Computed values

Compound & Symmetry & System & Theory & Remark & Result \\
\hline
CuCd2InS4 & I-42m & (100) surface, 11.3 Å film & PBEsol+D3 & - & calculated band gap 0.73 eV \\
Zn8S5Te3 & P3m1 & Hg at the Zn position (Hg_Zn) (site 6 of 8), on 1 of 32 sublattice sites & GGA-PBEsol & - & substitution energy 1.12 eV \\
Ti2InN(11-20) surface & R-3m & thickness t = 7.7 Å & DFT-LDA & - & work function 3.51 eV \\
Pb2ZrTiO6 & Cm & N substituting for O (next to 2 Zr), 1 in 18 & GGA-PBEsol & - & net spin moment of the cell 1 μB; largest spin moment on one atom 0.595 μB \\
Sc3RuCoGa4 & P-6 & - & MACE-MPA-0 (machine-learned potential) & - & volume 16.5 Å³ per atom \\
Ru2PtNiAl4(11-20) surface & R-3m & thickness t = 10.5 Å & PET-OMat-S (machine-learned potential) & - & surface energy 1.72 J/m² \\
BaLaF5 & C2/c & neutral missing F atom (v_F) (3-fold site), 28 atoms/cell & GGA-PBEsol & - & net spin moment of the cell 1 μB; largest spin moment on one atom 0.094 μB \\
Pd9Sn2Bi & P4/mmm & - & AM05 & doubtful: it includes the strain energy of another functional's geometry & energy of formation -0.45 eV per atom \\
Zr2N2Te(11-20) surface & P6_3/mmc & thickness t = 3.7 Å & DFT-LDA & - & electron affinity 4.77 eV \\
Zr2TiNi & P4mm & - & vdW-DF3-opt2 & - & density of states within about 0.2 eV of the Fermi level 1.073 states/eV per atom; mean Fermi velocity 2.417 10⁵ m/s \\
Ta3Nb4Co6 & R-3m & - & GGA-PBEsol & - & lattice constant a 4.922 Å; lattice constant c 25.74 Å; density 11.70 g/cm³; mean distance to the nearest neighbour 2.514 Å; shortest distance between two atoms 2.403 Å \\
VCoAs & - & (110)-cut slab, around 8 Å in thickness, indices relative to the ordered structure's axes & r2SCAN meta-GGA & doubtful & ionization potential 4.73 eV \\
PdAl & P213 & Zn substituting for Pd, 1 in 16 & r2SCAN meta-GGA & doubtful & substitution energy 1.33 eV \\
LiBaGaP2 & C2/m & (100) surface, 16.2 Å film & HSE06 hybrid DFT & - & mean distance to the nearest neighbour 2.545 Å; distance between the film's outermost nuclei 14.74 Å; shortest distance between two atoms 2.262 Å \\
TiF & - & Br at the F position (Br_F) in a sheet, on 1 of 18 sublattice sites & HISS & - & work function 3.80 eV \\
Ca2Pt2In & C2/c & (100) surface, 19.3 Å film & r2SCAN meta-GGA & - & density of states within about 0.2 eV of the Fermi level 0.413 states/eV per atom \\
BaAg3In & I4mm & - & GGA-PBEsol & - & density of states within about 0.4 eV of the Fermi level 0.482 states/eV per atom \\
Fe2Co3Pt5 & P4/mmm & (110) surface, 3.8 Å film & HSE06 hybrid DFT & doubtful: the cells may be in different spin or electronic states, so their differences needn't come from the stated change & density of states within about 0.2 eV of the Fermi level 0.277 states/eV per atom; spin polarisation near the Fermi level -25.67 %; largest spin moment on one atom 3.620 μB \\
KN3 & R-3m & - & N12-SX & - & calculated band gap 5.49 eV \\
Cd4Zn3SeS6 & C2 & mid pair & PET-MAD-S 1.6+D3(BJ) (machine-learned potential) & - & interaction energy of the pair (negative for attraction) 0.012 eV \\
Sc2PdGa3(10-10) surface & P6_3/mmc & thickness t = 13.7 Å & r2SCAN meta-GGA & - & mean distance to the nearest neighbour 2.725 Å; distance between the film's outermost nuclei 12.62 Å; shortest distance between two atoms 2.498 Å \\
InGaCrAlO6 & R3 & - & GGA-PBEsol & - & volume 10.0 Å³ per atom \\
ScTlIn2Cl6 & R3 & Mg at the Tl position (Mg_Tl), on 1 of 4 sublattice sites & GGA-PBEsol & - & mean distance from the doped site to its 6 nearest neighbours 2.823 Å; change in volume per atom -2.439 % \\
VRuFePt & Pmmm & neutral missing vanadium atom (Va_V), 32-atom supercell, referenced to the pure elements & r2SCAN+rVV10 & doubtful: it includes the strain energy of another functional's geometry & defect formation energy 3.06 eV \\
Sr2CN2F2(11-20) surface & P-3m1 & thickness t = 6.0 Å & GAM & - & electron affinity 1.25 eV \\
Rb2AcOsO6 & Fm-3m & - & SevenNet-l3i5 (machine-learned potential) & - & lowest optical phonon at the zone centre (negative if imaginary) 88.78 cm⁻¹ \\
CsKIn2Pb2 & P4mm & Ca substituting for K, 1 in 4 & r2SCAN meta-GGA & doubtful & substitution energy -0.30 eV \\
SnSi7C2 & Cm & neutral missing Si atom (v_Si) (site 6 of 7), 30-atom supercell, referenced to the pure elements & r2SCAN meta-GGA & - & defect formation energy 2.76 eV \\
Rb2Ag2CdHgSe4 & C222 & - & mTASK & doubtful & hole mass (harmonic mean over directions) 1.452 m_e \\
V3Mo2Pd & P4/mmm & neutral Mo on the vanadium site (Mo_V) (next to 4 Mo, 4 Pd and 6 V), 24-atom supercell, referenced to the pure elements & vdW-DF-cx & doubtful: it includes the strain energy of another functional's geometry & defect formation energy 0.45 eV \\
TaNb2O6(100) surface & P4_2/mnm & thickness t = 9.8 Å & GGA-PBEsol & - & surface energy 1.07 J/m² \\
Y3RhGa3Sn2 & - & (10-10)-cut slab, approximately 12 Å thick, indexed in the ordered unit cell, with Ge on the outermost Sn sites & GGA-PBEsol & - & work function 3.21 eV \\